DFT results

Within HISS, interstitial H near the interface of Al2O3 on cation-terminated In0.5Ga0.5As(001) (0.6 Å into the amorphous Al2O3 from interface 1, the upper cation-terminated (001) face of In0.5Ga0.5As against Al2O3, bonded to 1 O at charge +1, bonded to 1 O at charge -1) (remark: one site in one model; one charge is only metastable; includes a wider rearrangement of the stack; the H stays a proton, with its electrons on the stack's own atoms; not converged with the cell's size; the same calculation in HSE06 missed its lab check) is found to have an ε(0/-1) − E_VBM, In₀.₅Ga₀.₅As of 0.85 eV.
V_In near the interface of coherently strained In₀.₅Ga₀.₅As on InP(001) (d = 2.2 Å from interface 1 into In₀.₅Ga₀.₅As, NN: 4 As) was studied in HISS (remark: one site in one model; a metastable level in HSE06; a broken-symmetry spin state; the same calculation in HSE06 missed its lab check), where its ε(-1/-2) − E_VBM, In₀.₅Ga₀.₅As equals 0.63 eV.